compound & space group & case & method & remark & result \\
\hline
gas-phase ion-pair formation e⁻ + InMe(O2CH) → In(O2CH)⁺ + CH3⁻ + e⁻ & - & - & ωB97M-V//ωB97X-D3(BJ) & not checked against measurements & thermochemical threshold energy at 0 K 9.79 eV \\
IGZO (InGaZnO$_{4}$) & P2/m & Se atom occupying an O lattice site (Se$_{O}$), ordered cation arrangement, at the O site with 1 Ga and 3 In nearest neighbours, mean distance 2.15 Å, net magnetization 1 μB in charge state +3 and 0 μB in charge state +2, metastable structure in charge state +2 & DFT-r2SCAN & it has rearranged away from the named sites; one charge is never the lowest (negative U); an unsure charge correction; one charge would lose its carrier to a band; such energies were too low in their lab check & vertical emission energy if radiative (electron capture at charge +3) 0.64 eV; vertical photoionization energy (hole release from charge +3) 1.16 eV \\
atomic chlorine on the bare Ru(0001) surface & - & 0.99 adsorbates per nm² & vdW-DF2 & - & shortest bond from adsorbate Cl to surface Ru 2.59 Å \\
amorphous SiO2 with 4.1 Si-CH3 per nm² & - & F atom (in CHF2; bonded to C; one of 2 alike) of reacted CF2 (turned into CHF2 (with H from the slab, on C)), coverage 0.69 per nm² & r2SCAN ΔSCF on r2SCAN+rVV10 geometries & not checked against measurements; one small patch, and a learned potential made the glass; other products may be lower & core-level F 1s binding-energy shift (relative to F bonded to C in gaseous CF2) -3.61 eV; initial-state part of the F 1s shift (relative to F bonded to C in gaseous CF2) -2.48 eV; final-state (screening) part of the F 1s shift (relative to F bonded to C in gaseous CF2) -1.13 eV \\
amorphous HfO$_{2}$ with 6.7 OH/nm² & - & band of the bend of OH bonded to two Hf (the 4th highest in wavenumber of 5 such; 2 modes per cell), supercell cross-section 1.2 nm² & r2SCAN+rVV10 & such values missed their lab check in r2SCAN+rVV10; one small patch, and a learned potential made the glass & harmonic wavenumber (intensity-weighted mean) 736 cm-1; harmonic wavenumber with D in place of H 567 cm-1 \\
gas-phase dissociative electron attachment e⁻ + GaCl(OMe) → GaCl⁻ + OCH3 & - & - & PBE0-D3(BJ)//ωB97X-D3(BJ) & not checked against measurements & thermochemical threshold energy at 0 K 1.12 eV \\
gas-phase reaction RhCl → Rh + Cl & - & - & PBE0-D3(BJ) & not checked against measurements; spin-orbit coupling is treated only roughly; a ground state's spin is unsure & bond dissociation enthalpy at 298 K 374.1 kJ/mol; reaction entropy at 298 K and 1 bar 96 J/(mol K) \\
the reaction C2H2* → 2 CH* on Si-terminated NiSi2(111) & - & - & RPBE//rev-vdW-DF2 & not checked against measurements & reaction energy (each species adsorbed separately) 1.06 eV \\
H-covered Si(001)-2×1 with rebonded SB steps & - & reaction SiCl4(g) + H* → SiCl3* + HCl(g) (exchange with a surface group; the two bonds swap partners) at a surface Si atom that is rebonded to a step, periodic surface cell, 4.73 nm² & rev-vdW-DF2//r2SCAN+rVV10 & not checked against measurements; a lower path may exist & activation barrier (from the adsorbed state) 1.79 eV; transition-state energy (relative to the separated reactants) 1.43 eV; reverse barrier (from the adsorbed products) 1.40 eV; overall barrier (largest rise from any state to a later one, desorption included) 1.79 eV \\
gaseous GaMe(OH2)⁻ & - & doublet, in loosely held pieces, anion of: aqua(methyl)gallium & ωB97X-D3(BJ) & more diffuse functions might bind the anion more; the ion is at best metastable & Ga-C distance 2.081 Å; Ga-O distance 3.463 Å \\
elementary step RhCl(CO)* + * → Rh(CO)* + Cl* on Rh(211) & - & - & rev-vdW-DF2 & this method puts whole depositions too far uphill & reaction energy (each species adsorbed separately) -0.15 eV \\
a-Y$_{2}$O$_{3}$/a-SiO$_{2}$ stack & - & model's 21 Y atoms bonded to six O in the amorphous Y2O3 in a stack & PBEsol on HSE06 geometries & atoms' shifts narrowly missed their lab check; one small model of the interface & mean initial-state Y 3d binding-energy shift (relative to the mean line inside the amorphous Y2O3) 0.16 eV; lowest initial-state Y 3d binding-energy shift (relative to the mean line inside the amorphous Y2O3) -0.54 eV; highest initial-state Y 3d binding-energy shift (relative to the mean line inside the amorphous Y2O3) 0.75 eV \\
amorphous In-Ga-Zn oxide (In:Ga:Zn = 5:1:3) & - & O atom (bonded to 2 In, 1 Ga and 1 Zn at 1.90 to 2.35 Å), defect-free, quenched sample 4 & HSE06 on r2SCAN geometries & such values missed their lab check; a learned potential made the glass & quadrupole coupling C_Q of ¹⁷O 2.74 MHz \\
isolated GaN(10$\bar{1}$0) slab of 7 cation planes built from the P6_3mc wurtzite phase & - & bare surfaces & r2SCAN+rVV10 & not checked against measurements & mean bond length of N bound to 3 cations (at the surface) 1.86 Å; mean Bader charge of N bound to 3 cations (at the surface) -1.54 e; mean bond length of N bound to 4 cations (at the surface) 1.94 Å; mean Bader charge of N bound to 4 cations (at the surface) -1.59 e \\
CH$_{3}$Cl* on Al-terminated RuAl(100) & - & - & r2SCAN+rVV10//rev-vdW-DF2 & the same calculation in rev-vdW-DF2 missed its lab check on binding energies & harmonic free energy of adsorption at 10 Pa (200 °C) 0.63 eV; harmonic free energy of adsorption at 10 Pa (300 °C) 0.83 eV; harmonic free energy of adsorption at 10 Pa (400 °C) 1.03 eV \\
wurtzite AlN:Ca (18.8% of cation sites) with compensating N vacancies (6.25% of N sites) & - & cell and ions relaxed to zero stress, single Al$_{39}$Ca$_{9}$N$_{45}$ SQS cell & DFT-r2SCAN & the same calculation in r2SCAN+rVV10 missed its lab check & electromechanical coupling kt² 4.9 % \\
Y$_{2}$Si$_{2}$O$_{7}$ glass & - & reaction Si-O + H2O → Si-OH + H-O of one molecule with one Si-O bond, at one 1.57 Å bond of the attacked SiO4 unit, selected for low transition-state energy, the leaving O bridging 1 Si and 1 Y at an angle of 139° & rev-vdW-DF2 on r2SCAN+rVV10 geometries & barely checked against measurements; a learned potential made the glass; other bonds change too; probably about 0.2 eV too low, to judge by coupled cluster on molecules; the search is unsure in glasses with a metal; the highest of 2 saddles; includes the molecule's move from another atom, where it may react more easily; the attacked bond doesn't fully break; a higher saddle may lie on the way & activation barrier (from the molecule's lowest state beside the bond) 0.97 eV \\
amorphous Al$_{2}$O$_{3}$ with 7.2 OH/nm² & - & reaction MoCl5 → MoCl4* + Cl* at a full inhibitor layer of ethanethiol (bound by EtSH + OH* → C2H5S* + H2O; 4.5 per nm²), simulation cell cross-section 1.11 nm² & r2SCAN+rVV10 & not checked against measurements; from a constrained structure, not a true saddle; one patch of a glass that a learned potential made; the slab has a lower form & transition-state energy (relative to the separated reactants) 1.04 eV; activation barrier (from the adsorbed state) 2.23 eV; shift of the transition-state energy by the inhibitor (inhibited less uninhibited surface, each at its best site) 2.80 eV \\
elementary step WOCl* + * → WCl* + O* on W(110) & - & - & r2SCAN+rVV10//rev-vdW-DF2 & the same calculation in rev-vdW-DF2 missed its lab check & activation barrier from the adsorbed reactant 0.92 eV \\
gas-phase ion-pair formation e⁻ + SiF(NMe2) → SiF⁺ + NMe2⁻ + e⁻ & - & - & PBE0-D3(BJ)//ωB97X-D3(BJ) & not checked against measurements & thermochemical threshold energy at 0 K 11.16 eV \\
amorphous Si3N4 with 4.3 NH2 and 4.3 NH per nm² & - & reaction RuO4 → RuO4* (in which the surface's Si-N bond parts) at a full inhibitor layer of benzenethiol (bound by PhSH + NH2* → C6H5S* + NH3; 3.4 per nm²), 1.16 nm² cell & optB88-vdW//r2SCAN+rVV10 & not checked against measurements; from a constrained structure, not a true saddle; its edge-sharing tetrahedra may be unusually reactive; one patch of a glass that a learned potential made; the slab has a lower form & transition-state energy (relative to the separated reactants) 2.64 eV; activation barrier (from the adsorbed state) 3.07 eV; shift of the transition-state energy by the inhibitor (inhibited less uninhibited surface, each at its best site) 2.45 eV \\
the gas-phase dissociation SiHFCl → SiHCl + F & - & - & PBE0-D3(BJ)//ωB97X-D3(BJ) & not checked against measurements & bond dissociation energy at 0 K 5.14 eV \\
gas-phase dissociative electron attachment e⁻ + Hf(NH2)(NMe2)2 → Hf(NH2)(NMe2)⁻ + NMe2 & - & - & PBE0-D3(BJ)//ωB97X-D3(BJ) & not checked against measurements & thermochemical threshold energy at 0 K 3.64 eV \\
surface dissociation step CHNH* + * → CNH* + H* on Co/Si-terminated CoSi(100) & - & - & harmonic transition-state theory on optB88-vdW//rev-vdW-DF2 & the same calculation in rev-vdW-DF2 missed its lab check on barriers & log10 of the forward rate constant in s⁻¹ (200 °C) 5.5; log10 of the forward rate constant in s⁻¹ (300 °C) 7.1; log10 of the forward rate constant in s⁻¹ (400 °C) 8.3; log10 of the backward rate constant in s⁻¹ (300 °C, per site at unit coverages) 6.3 \\